Sc4TeSe5 (C2) / HSE / lattice constant a 11.85 Å / lattice constant b 6.837 Å / lattice constant c 7.463 Å / density 4.620 g/cm³ / mean distance to the nearest neighbour 2.690 Å / β of the conventional cell 123.4 °